Calculated properties

Formula	Symmetry	System	Method	Remark	Result
Ca-substituted SrZrO3 perovskite (1 Ca replacing Zr, 1 O vacancy, 8-f.u. cell)	-	space group P1, fully optimized lattice, most stable atomic arrangement found	HSE06 on r2SCAN+rVV10 geometries	not checked against measurements	calculated band gap 4.25 eV
amorphous GaZnO_x (Ga/Zn = 1/5)	-	Zn atom (bonded to 4 O at 1.93 to 2.01 Å), no defects, quench #6	LAK on r2SCAN geometries	such values missed their lab check; a learned potential made the glass	C_Q(⁶⁷Zn) -13.2 MHz
bare (110)-oriented RuAl surface	-	ordered monolayer of the carboxylic acid C7HF5O2 (R-COOH → RCOO* + ½ H2, R = pentafluorophenyl), surface density 2.66 molecules per nm², 1 in each cell	r2SCAN+rVV10 on rev-vdW-DF2 geometries	this kind of calculation missed its lab check; r2SCAN+rVV10's magnetism here may be an artefact; such changes were mostly too negative	work function shift relative to the uncoated surface 0.22 eV
gas-phase silylation Ni(dmap)2 + SiH2Cl2 → Ni(SiHCl2)(dmap) + Hdmap	-	Hdmap: 1-dimethylamino-2-propanol, dmap: 1-dimethylamino-2-propoxide	ωB97X-D3(BJ)	-	length of the newly formed H–O bond in the second product 0.97 angstrom; H–O Mayer bond order in the second product (new bond) 0.96
a Ge dangling bond (backed by two Si and one Ge) near the interface of SiO2 on relaxed Si0.25Ge0.75(001)	-	0.9 Å into the Si0.25Ge0.75 from interface 1, total charge 0, reaction: Ge-H → bare Ge + H on a nearby anion	RPBE + transition-state theory with a kT/h prefactor	one path at one site in one model; the same calculation in HSE06 missed its lab check	order of magnitude, log10(k/s⁻¹), of the forward rate with zero-point vibrational energy correction at 125 °C -9.4; order of magnitude, log10(k/s⁻¹), of the forward rate with zero-point vibrational energy correction at 400 °C -0.1
B4 Al0.67Sc0.33N with 4.17% As occupancy of the anion site	-	zero pressure, single Al32Sc16N46As2 SQS realization, lowest switching path found with all atoms free to move independently, 48 f.u.	r2SCAN+rVV10	not checked against measurements	polarization switching barrier 63.2 meV per formula unit
iridium oxide	P42/mnm	Cl_{i}, another low-energy configuration, substitutional Cl on the O sublattice with the ejected O left off-lattice, Cl with 3 Ir and 4 O neighbors and 0.26 Å from the closest O site of the perfect crystal	RPBE on rescaled r2SCAN geometries	not checked against measurements	ΔE without ZPE vs. the lowest-energy r2SCAN site (Cl next to 3 Ir and 2 O, host O off-lattice) -0.06 eV
beta-gallium(III) oxide	-	Ba_{Ga}, orientational average, q = -1 defects at 1x10^20 cm^-3 on fourfold (tetrahedral) Ga sites, ignoring scattering from mobile carriers	PBEsol (partly with r2SCAN force constants) + T-matrix and Boltzmann transport	the same calculation in r2SCAN missed its lab check on dopants that give free carriers	lattice thermal conductivity at room temperature with defect scattering from the mass difference only 15.7 W/(m K)
cubic scandia	-	V_{Sc}, 6-fold O-coordinated Sc site, mean distance 2.12 Å, total magnetic moment 1 μB for q = +2 and 0 μB for q = +1	DFT-r2SCAN	the same atoms are lower as another defect; the spin is unsure; may be a broken-symmetry spin state; such energies were too low in their lab check	vertical transition energy for radiative electron capture, initial charge state +2 3.60 eV; vertical photoionization energy for hole emission from charge state +2 0.84 eV
gaseous AsCl2(OtBu)	-	name: (tert-butoxy)dichloroarsine	binary-encounter-Bethe (BEB) theory on G0W0 levels//ωB97X-D3(BJ)	not checked against measurements	Maxwellian EII rate coefficient at kT_e = 2 eV 4.1e-16 m³/s; Maxwellian EII rate coefficient at kT_e = 3 eV 4e-15 m³/s; Maxwellian EII rate coefficient at kT_e = 5 eV 2.9e-14 m³/s; Maxwellian EII rate coefficient at kT_e = 10 eV 1.6e-13 m³/s
gaseous dicobalt octacarbonyl (Co2(CO)8)	-	C atom (bonded to O and 2 Co; one of 2 alike), isolated molecule	HSE06 ΔSCF on r2SCAN+rVV10 geometries	-	C 1s binding energy (referenced to the vacuum level, calibrated to one measured line) 293.37 eV; C 1s CLS relative to C coordinated to 4 H in an isolated CH4 molecule 2.53 eV
Si(100)-(2×1) with two F atoms per dimer, one at each end	-	O atom (in C2H5O; bonded to C, and to Si of the surface) of reacted Si(OEt)4 (split into C6H15FO3Si (with F from the slab, with no bond to the surface) and C2H5O (on Si)), adsorbate coverage of 0.85 per nm²	HSE06 ΔSCF on r2SCAN+rVV10 geometries	not checked against measurements; other products may be lower	O 1s binding energy shift vs. O bound to C and Si in gaseous Si(OEt)4 -0.24 eV